First-principles data

Formula & Symmetry & Method & Formation energy [eV per atom] \\
\hline
EuIr$_{2}$Si$_{2}$ & I4/mmm, No. 139 & DFT (PBE) & -0.98 \\
Na$_{2}$BaAs$_{2}$ & I4/mmm, No. 139 & HSEsol & -0.77 \\
LiMnAs & P4/nmm, No. 129 & DFT (PBE) & -0.50 \\
YClF2 & Cmcm & r2SCAN meta-GGA & -3.86 \\